DFT results

Mg2CdO3 in P-3m1 was studied in r²SCAN+rVV10, where its average electron effective mass equals 0.34 m0.
SrZnO2 in Pnma was studied in r²SCAN, without spin-orbit coupling, over all directions, where its average electron effective mass equals 0.35 m0.
BeGaSiN3 in P21 was studied in r2SCAN meta-GGA, where its average electron effective mass equals 0.39 m0.
InAlTeO6 in P312 was studied in r²SCAN+rVV10, where its average electron effective mass equals 0.30 m0.
Within HSE06 with spin-orbit coupling where it matters, over all directions, ZnGeO3 in P3112 is found to have an average electron effective mass of 0.29 m0.
MgTiSnO2(AsO4)2 in P-1 was studied in r²SCAN+rVV10, without spin-orbit coupling, over all directions, where its average electron effective mass equals 3.64 m0.
Within r²SCAN+rVV10, CsZr2(AsO4)3 in R-3c is found to have an average electron effective mass of 2.35 m0.
Within HSE06 with spin-orbit coupling where it matters, over all directions, InAlO3 in Pna21 is found to have an average electron effective mass of 0.32 m0.
Ba2Ge3SiO10 in C2/m was studied in HSE06 with spin-orbit coupling where it matters, over all directions, where its average electron effective mass equals 0.36 m0.
CsGaSe2 in C2/c was studied in r²SCAN, without spin-orbit coupling, over all directions, where its average electron effective mass equals 0.82 m0.
Within r²SCAN, without spin-orbit coupling, over all directions, BaPr2Lu2O7 in P21 is found to have an average electron effective mass of 3.39 m0.
Ga4Ge3O12 in Pnma was studied in HSE06 with spin-orbit coupling where it matters, over all directions, where its average electron effective mass equals 0.33 m0.
Sr4Sm4Ga3AlO16 in P4mm was studied in r²SCAN, over all directions, where its average electron effective mass equals 0.44 m0.
Within r²SCAN+rVV10, without spin-orbit coupling, over all directions, NaGaSe2 in Pna21 is found to have an average electron effective mass of 0.25 m0.
Cs2GeSe3 in C2/m was studied in r²SCAN+rVV10, without spin-orbit coupling, over all directions, where its average electron effective mass equals 1.91 m0.
LiCuAl2S4 in I-4 was studied in r²SCAN, without spin-orbit coupling, over all directions, where its average electron effective mass equals 0.43 m0.